{"formula": "Si3Ge(110) [diamond structure (100)] on top of rhombohedral lanthanum aluminate (01-12), lattice match 3", "xc": "r2SCAN+rVV10", "minimum atom–atom distance between film and substrate [Å]": 1.65}
{"formula": "Fm-3m HfN(100) on R-3m CuInO2(01-12)", "xc": "r2SCAN+rVV10", "minimum atom–atom distance between film and substrate [Å]": 2.13, "interface dipole [eV]": -1.53}
{"formula": "YAg(110) on top of hexagonal gallium nitride (11-20)", "xc": "r2SCAN+rVV10", "minimum atom–atom distance between film and substrate [Å]": 2.21, "interface dipole [eV]": -1.21}
{"formula": "iridium(111) on top of gallium arsenide (111)B, lattice match 2", "xc": "r2SCAN+rVV10", "minimum atom–atom distance between film and substrate [Å]": 2.39, "interface dipole [eV]": 0.494}
{"formula": "P2/c Lu2WO6(100) on R-3c InF3(01-12), fit 2", "xc": "r2SCAN+rVV10", "minimum atom–atom distance between film and substrate [Å]": 2.03, "interface dipole [eV]": -1.99}
{"formula": "copper(110) on top of aluminum fluoride (01-12)", "xc": "r2SCAN+rVV10", "minimum atom–atom distance between film and substrate [Å]": 2.04, "interface dipole [eV]": -0.242}
{"formula": "molybdenum diboride (01-12) on top of hafnium disulfide (0001)", "xc": "r2SCAN+rVV10", "minimum atom–atom distance between film and substrate [Å]": 2.40, "interface dipole [eV]": -0.920}
{"formula": "ruthenium(10-10) on top of Ba4As2O(001), lattice match 3", "xc": "r2SCAN+rVV10", "minimum atom–atom distance between film and substrate [Å]": 2.50, "interface dipole [eV]": 2.83}
{"formula": "C2/m Ni3Sn4(100) on F-43m GaP(110)", "xc": "r2SCAN+rVV10", "minimum atom–atom distance between film and substrate [Å]": 2.20, "interface dipole [eV]": -0.767}
{"formula": "Fm-3m Al(100) on I41/a BaMoO4(001)", "xc": "r2SCAN+rVV10", "minimum atom–atom distance between film and substrate [Å]": 1.87, "interface dipole [eV]": 1.19}
{"formula": "gold(100) on top of lanthanum fluoride selenide (10-14), lattice match 3", "xc": "r2SCAN+rVV10", "minimum atom–atom distance between film and substrate [Å]": 2.54, "interface dipole [eV]": 1.43}
{"formula": "thorium monotelluride (110) on top of gadolinium niobate (010)", "xc": "r2SCAN+rVV10", "minimum atom–atom distance between film and substrate [Å]": 2.28, "interface dipole [eV]": -0.970}
{"formula": "boron phosphide (100) on top of magnesium fluoride (100), lattice match 2", "xc": "r2SCAN+rVV10", "minimum atom–atom distance between film and substrate [Å]": 2.82}
{"formula": "HfSiS(001) on top of hafnium disilicide (010)", "xc": "r2SCAN+rVV10", "minimum atom–atom distance between film and substrate [Å]": 2.68, "contact potential difference [eV]": 1.06}
{"formula": "niobium phosphide (103) on top of antimony trisulfide (101)", "xc": "r2SCAN+rVV10", "minimum atom–atom distance between film and substrate [Å]": 2.48, "interface dipole [eV]": -0.0160}
{"formula": "titanium nitride (100) on top of boron subphosphide (10-11)", "xc": "r2SCAN+rVV10", "minimum atom–atom distance between film and substrate [Å]": 2.23, "interface dipole [eV]": -3.12}
{"formula": "Pmmn Cu3Al(001) on P42/nmc Zn3P2(001)", "xc": "r2SCAN+rVV10", "minimum atom–atom distance between film and substrate [Å]": 2.27, "interface dipole [eV]": 0.278}
{"formula": "Pm-3m LaMg(100) on Cm InGa3N4(010) [wurtzite (11-20)]", "xc": "r2SCAN+rVV10", "minimum atom–atom distance between film and substrate [Å]": 2.21, "interface dipole [eV]": -1.94}
{"formula": "gold(100) on top of magnesium ditelluride (100), lattice match 3", "xc": "r2SCAN+rVV10", "minimum atom–atom distance between film and substrate [Å]": 2.71, "interface dipole [eV]": 0.499}
{"formula": "TmMg(100) on top of lanthanum phosphide (100)", "xc": "r2SCAN+rVV10", "minimum atom–atom distance between film and substrate [Å]": 2.68, "interface dipole [eV]": -0.244}
{"formula": "sodium(100) on top of cuprous ferrite (01-12)", "xc": "r2SCAN+rVV10", "minimum atom–atom distance between film and substrate [Å]": 2.25, "interface dipole [eV]": -2.10}
{"formula": "hafnium(0001) on top of rhombohedral molybdenum disulfide (0001)", "xc": "r2SCAN+rVV10", "minimum atom–atom distance between film and substrate [Å]": 2.53, "interface dipole [eV]": -0.344}
{"formula": "Pd2B(010) on top of barium oxide (100)", "xc": "r2SCAN+rVV10", "minimum atom–atom distance between film and substrate [Å]": 2.03, "interface dipole [eV]": 2.53}
{"formula": "titanium diselenide (0001) on top of sodium peroxide (10-10), lattice match 2", "xc": "r2SCAN+rVV10", "minimum atom–atom distance between film and substrate [Å]": 2.89, "interface dipole [eV]": 2.24}
{"formula": "lanthanum monosulfide (100) on top of tetraindium triselenide (010)", "xc": "r2SCAN+rVV10", "minimum atom–atom distance between film and substrate [Å]": 3.10, "interface dipole [eV]": -1.96}
{"formula": "zirconium disilicide (021) on top of CaAgP(10-10)", "xc": "r2SCAN+rVV10", "minimum atom–atom distance between film and substrate [Å]": 2.23, "interface dipole [eV]": 1.37}
{"formula": "actinium dihydride (110) on top of copper aluminum diselenide (101)", "xc": "r2SCAN+rVV10", "minimum atom–atom distance between film and substrate [Å]": 1.59, "interface dipole [eV]": -2.37}
{"formula": "cadmium(0001) on top of silver gallium sulfide (103)", "xc": "r2SCAN+rVV10", "minimum atom–atom distance between film and substrate [Å]": 2.52, "interface dipole [eV]": -2.01}
{"formula": "copper(110) on top of tetragonal zirconia(100), lattice match 3", "xc": "r2SCAN+rVV10", "minimum atom–atom distance between film and substrate [Å]": 1.97, "interface dipole [eV]": 1.56}
{"formula": "scandium diboride (11-20) on top of iron disulfide (100)", "xc": "r2SCAN+rVV10", "minimum atom–atom distance between film and substrate [Å]": 1.82, "interface dipole [eV]": -0.732}
{"formula": "LaRh2(100) on top of BST50(110) [perovskite (100)]", "xc": "r2SCAN+rVV10", "minimum atom–atom distance between film and substrate [Å]": 2.09, "interface dipole [eV]": -0.187}
{"formula": "silver(100) on top of potassium fluoride (100)", "xc": "r2SCAN+rVV10", "minimum atom–atom distance between film and substrate [Å]": 2.74, "interface dipole [eV]": 1.54}